Q: What does r2SCAN give for monoclinic TiNb5C5(010) in C2/m?
A: The surface energy σ is 1.80 J/m^2.

Q: What does r2SCAN give for cubic ordered Hf0.5Zr0.5Tc(111) in Fm-3m?
A: The surface energy σ is 2.64 J/m^2.

Task: estimate the r2SCAN+rVV10 result for rhombohedral PbMgF6(10-11) in R-3 (remark: perhaps lowered by a distortion).
Answer: surface energy σ 0.82 J/m^2

Task: estimate the r2SCAN result for tetragonal Cu2BeSiTe4(110) in I-4 (remark: may be polar).
Answer: surface energy σ 0.45 J/m^2

Task: estimate the r2SCAN result for trigonal HfZr2N3(10-12) in P-3m1.
Answer: surface energy σ 1.60 J/m^2

Q: What does r2SCAN+rVV10 give for tetragonal Sr3Ga2O6(100) in I4/mmm?
A: The surface energy σ is 1.15 J/m^2.

Q: What does r2SCAN give for tetragonal Zr3Ge(130) in P42/n?
A: The surface energy σ is 1.88 J/m^2.

Task: estimate the r2SCAN result for monoclinic BaTi(AsO4)2(201) in C2/m.
Answer: surface energy σ 0.65 J/m^2

Task: estimate the rev-vdW-DF2 result for monoclinic ScTeSe4(100) in C2/m.
Answer: surface energy σ 0.19 J/m^2

Q: What does r2SCAN give for the (011) face of monoclinic lithium magnesium germanate (Li2MgGeO4) in Pc (remark: may be polar)?
A: The surface energy σ is 1.11 J/m^2.

Q: What does r2SCAN give for the (20-1) surface of Ca2AgZn3 in Cm?
A: The surface energy σ is 0.69 J/m^2.

Q: What does r2SCAN+rVV10 give for orthorhombic CsCuSe4(014) in P212121 (remark: may be polar)?
A: The surface energy σ is 0.31 J/m^2.

Task: estimate the r2SCAN result for hafnium nickel tin half-Heusler(210) (NM calculation) (remark: may be polar).
Answer: surface energy σ 2.21 J/m^2

Q: What does r2SCAN give for rhombohedral La5Al9(10-11) in R-3m?
A: The surface energy σ is 1.09 J/m^2.

Task: estimate the r2SCAN+U+rVV10 result for spinel cobalt manganite(103) (remark: may be polar).
Answer: surface energy σ 1.46 J/m^2

Q: What does r2SCAN give for anti-NiAs-type niobium nitride(20-23)?
A: The surface energy σ is 2.66 J/m^2.